Computed values

Task: estimate the CCSD(T)//ωB97X-D3(BJ) result for the gas-phase dissociative ionization e⁻ + SiH(OEt)2 → Si(OEt)2⁺ + H + 2 e⁻ (remark: not checked against measurements).
Answer: thermochemical threshold at 0 K 10.08 eV

Q: What does r2SCAN+rVV10 give for the reaction O-H* + Hf(NEtMe)4 → O-Hf(NEtMe)3* + HNEtMe (Hf(NEtMe)4 = tetrakis(ethylmethylamido)hafnium) on native cobalt oxide, modelled as wurtzite CoO(0001) with 5.7 bridging OH/nm² (A = 1.40 nm² per cell) (remark: this method missed its lab check on barriers; includes a rearrangement of the surface)?
A: The ΔE‡ (from the adsorbed state) is 0.26 eV.

Q: What does HSE06 give for YAl [Pm-3m] (r2SCAN structure)?
A: The ballistic conductance per unit area across the (001) plane is 0.325 ×10¹⁵ S/m², the ballistic conductance per unit area across the (110) plane is 0.333 ×10¹⁵ S/m² and the ballistic conductance per unit area across the (111) plane is 0.330 ×10¹⁵ S/m².

Q: What does r2SCAN+rVV10 give for a gain peak (mostly the Ge-H stretch of GeH bonded to two Si) in the infrared difference spectrum (after less before, reacting groups only, field normal to the surface, 20 cm-1 line width) of the step H* + H* → H2(g) (with both atoms from the first of two neighbouring top atoms that aren't dimerised (SiH-H and GeH-H); each site atom also has an outer H) on H-covered Si(001)-2×1 (2.4 nm² cell) (remark: the product may have lower forms)?
A: The harmonic wavenumber is 2062 1/cm.

Task: estimate the HSE06 result for B at an interstitial site (B_i) in rutile SnO2 (remark: a lower state may be missing; this method missed its lab check).
Answer: highest stable defect charge state 3 e and q_min (lowest stable charge state) 0.00 e

Q: What does r2SCAN-D4/SMD//B3LYP-D4 give for the aqueous cleavage of the Si-N bond of Si(NH2)2F-NHSiH3 (a cluster model of silicon nitride) by water (helped by NH3) (3 further explicit waters, etchant at 1 mol/L, associative path) (remark: this method missed its lab check; in ωB97M-V/SMD it lies below a neighboring minimum, so is no barrier from that side)?
A: The Gibbs energy ΔG of transition state 2 (transfer of hydrogen) relative to the infinitely separated reactants at 25 °C is 6.5 kJ/mol and the Gibbs energy ΔG of transition state 3 (hydrogen transfer step) with respect to infinitely separated reactants at 25 °C is -22.9 kJ/mol.

Task: estimate the HSE06 on r2SCAN+rVV10 geometries result for charge-compensated La/Ce co-doped polar orthorhombic HfO2 (Pca2_1) with La on 6.25% and Ce on 3.12% of cation sites and vacancies on 1.56% of O sites (fully relaxed, one Hf29La2CeO63 SQS, uniform shift-across (SA) switching path through Pbcm, O passing through the cation planes) (remark: not checked against measurements).
Answer: energy barrier to polarisation reversal, ΔE_b 174.8 meV per formula unit

Task: estimate the B2GP-PLYP-D3(BJ)//ωB97X-D3(BJ) result for dissociative electron attachment to gas-phase GaOI yielding O⁻ and GaI (remark: not checked against measurements).
Answer: thermochemical threshold at 0 K 1.94 eV

Q: What does DD-RSH-CAM give for substitutional C on the Y site (C_Y) in Y3Al5O12 garnet (remark: the host's gap may be too wide; this method missed its lab check)?
A: The charge-state transition level (+/0) referenced to the VBM is 4.96 eV, the donor ionization energy (+/0) is 3.13 eV, the acceptor ionization energy (0/−) is 5.46 eV, the charge-state transition level (0/−) under the CBM is 2.63 eV, the charge-state transition level (−/2−) referenced to the VBM is 6.32 eV and the charge-state transition level (−/2−) under the CBM is 1.77 eV.

Task: estimate the transition-state theory on rev-vdW-DF2//r2SCAN+rVV10 result for the reaction N-[C3H7Cl2Si]* + HfCp(NMe2)3 → N-Hf(C5H5)(NMe2)2* + [C3H7Cl2Si]NMe2 (HfCp(NMe2)3 = (cyclopentadienyl)tris(dimethylamido)hafnium) at a full inhibitor layer of trichloro(propyl)silane (bound by Si(nPr)Cl3 + H* → SiC3H7Cl2* + HCl; 2.6 per nm²), less one molecule per cell, on amorphous Si3N4 with 4.3 NH2 and 4.3 NH per nm² (1.16 nm² cell, gas at 10 Pa) (remark: not checked against measurements; from a constrained structure, not a true saddle; its edge-sharing tetrahedra may be unusually reactive; one patch of a glass that a learned potential made; the slab has a lower form; with estimated vibrations).
Answer: log10(k/s⁻¹) from the adsorbed state at 250 °C -29.1

Task: estimate the HSE06 result for an aluminum–oxygen divacancy (Vac_Al–Vac_O) in θ-Al2O3 [C2/m] (charge +2, spin 3/2, on the Al site with 4 O at a mean 1.77 Å and the O site with 3 Al at a mean 1.83 Å, about Cs symmetry, nucleus: Al with 4 O at 1.75 to 1.80 Å, 3.39 Å from the atom with the most spin, mean of 2 alike) (remark: the ground state is unsure; the isotropic part lacks core polarization).
Answer: ²⁷Al isotropic hyperfine coupling constant -5.06 MHz and b(²⁷Al) = (A_∥ − A_iso)/2 0.27 MHz

Task: estimate the r2SCAN ΔSCF on HSE06 geometries result for a Ga atom (bonded to 1 H at 1.88 Å and 4 N at 1.97 to 2.00 Å; bonded to the added H; 4.0 Å into the GaN from the interface at the N face (000-1) of GaN) at interstitial H (charge -1; 4.6 Å into the GaN from the interface at the N face (000-1) of GaN) in a stack of SiO2/GaN structure with polar interfaces (remark: atoms' shifts narrowly missed their lab check; one small model of the interface).
Answer: Ga 2p binding energy shift with respect to the same atom without the defect -0.66 eV

Task: estimate the ωB97X-D3(BJ) result for the gas-phase oxidative addition Ir(MeCp) + SiH2Cl2 → Ir(SiH2Cl)(MeCp)Cl.
Answer: Δ_rS(298 K, 1 bar) -185.3 J/(mol K) and reaction zero-point energy change ΔE_ZPE 7.3 kJ/mol

Task: estimate the rev-vdW-DF2 result for IrH adsorbed on Al/Ir-terminated IrAl(110) (remark: this method missed its lab check).
Answer: E_form (ref. Ir(s), H2(g)) 1.18 eV

Task: estimate the r2SCAN+rVV10 result for a freestanding (0001)-oriented film of wurtzite ZnO (P63mc, 4 cation layers thick) (2×2 cell, with 1 × (O²⁻ added on the positive face and O²⁻ taken off on the negative face) per 36 Å² cell) (remark: not checked against measurements; the k-mesh can miss a band edge).
Answer: bulk-based EA of the positively polarized surface 5.55 eV and electron affinity (EA) based on the bulk conduction band edge, on the face with negative polarisation charge 5.59 eV

Task: estimate the r2SCAN+rVV10 result for calcium-doped ZrO2 in the polar Pca2_1 phase, Ca on 3.12% of cation sites with compensating V_O on 1.56% of O sites ((001) film, 0% biaxial strain, Zr31CaO63 SQS cell, single domain, axis 1 = long axis, axis 3 ∥ P (fluorite reference)).
Answer: e33 (clamped-ion) 0.61 C/m², internal-strain contribution to the piezoelectric constant e33 -2.10 C/m² and frozen-ion elastic constant C33 415 GPa

Task: estimate the RPBE on r2SCAN geometries result for Ni migration by the interstitial mechanism in Ta2N [P-31m] (remark: not checked against measurements).
Answer: migration barrier within the (001) plane 1.94 eV, migration energy for three-dimensional diffusion 2.84 eV and transition-state solution energy of Ni, highest saddle, vs. elemental bulk Ni 5.21 eV

Task: estimate the r²SCAN result for interstitial H near the Si4O5N2/Si(001) interface (0.5 Å into the amorphous Si4O5N2 from interface 1, bonded to 1 Si at charge +1, bonded to 1 Si at charge -1, Fermi level at the VBM of Si, against H2 molecules) (remark: one site in one model; a lower state of another sort isn't counted; the H stays a proton, with its electrons on the stack's own atoms; not converged with the cell's size; not checked against measurements).
Answer: defect formation energy E_f for q = 0 1.04 eV

Q: What does r2SCAN + T-matrix and Boltzmann transport give for substitutional Nb on the Ge site (Nb_Ge) in zinc-blende Ge0.5Si0.5 (ordered supercell, defect charge +1, Nb displaced from the lattice site after relaxation, defect density 1e20 cm^-3, excluding scattering by free carriers) (remark: this method missed its lab check on dopants that give free carriers; the real, disordered material conducts heat much less well)?
A: The average inverse relaxation time for phonon-defect scattering at 0.5 THz (force-constant change ΔK only) is 0.034 ns⁻¹, the average inverse relaxation time for phonon-defect scattering at 1 THz (force-constant change ΔK only) is 0.59 ns⁻¹, the average inverse relaxation time for phonon-defect scattering at 1.5 THz (force-constant change ΔK only) is 3.8 ns⁻¹, the average inverse relaxation time for phonon-defect scattering at 2 THz (force-constant change ΔK only) is 21 ns⁻¹, the average inverse relaxation time for phonon-defect scattering at 3 THz (force-constant change ΔK only) is 75 ns⁻¹ and the average inverse relaxation time for phonon-defect scattering at 4 THz (force-constant change ΔK only) is 62 ns⁻¹.

Task: estimate the rev-vdW-DF2//r2SCAN+rVV10 result for HfCl4 adsorbed on a full inhibitor layer of acetylacetone (enol) (bound by Hacac → C5H7O2* + ½ H2; 2.7 per nm²) on bare Co(0001) (1.47 nm² cell) (remark: not checked against measurements).
Answer: E_ads of the molecule (negative = bound) -0.33 eV

Task: estimate the HSE06 on r2SCAN+rVV10 geometries result for Lu,Nb:HfO2, orthorhombic Pbcn, 3.12% Lu + 3.12% Nb on cation sites (fully relaxed Hf30LuNbO64 supercell, one special quasi-random structure) (remark: not checked against measurements).
Answer: calculated VBM–CBM gap (counting any defect levels) 5.21 eV

Q: What does LAK on r2SCAN geometries give for a Ga atom (bonded to 4 O; to 5 O without the defect; 2.30 Å from the defect) at an O vacancy (charge +2; the missing O was bonded to 1 In and 2 Ga; nearest metals Ga at 2.0 Å, In at 2.1 Å, Ga at 2.3 Å, Zn at 2.7 Å and In at 3.4 Å) in a-InGaZnO (In:Ga:Zn = 3:1:1) (remark: such values missed their lab check; a learned potential made the glass)?
A: The gallium-71 quadrupolar coupling C_Q is -13.7 MHz.

Q: What does PBEsol at r2SCAN's lattice give for the C–S complex (C_O–S_O) in monoclinic HfO2 [P2_1/c] (charge state +2, 3-fold coordinated O site, C1 symmetry) (remark: the structure may be metastable in r2SCAN)?
A: The d(C–O) at the defect is 1.504 Å.

Task: estimate the r2SCAN+rVV10 result for one H2 molecule in a-SiO2 with OH:Si = 1:6 (Si36O75H6 cell) (at the transition state in the bottleneck of one simulation cell, within a ring of 11 Si and 11 O, centered 2.32 Å from the nearest atom of the unperturbed glass, shortest contact H···O 2.25 Å) (remark: the glass is a bond-switching model).
Answer: total Bader charge of the molecule 0.00 e, bond length of the molecule 0.740 Å, displacement of the most displaced atom of the amorphous host 0.23 Å and E_strain (glass) 0.08 eV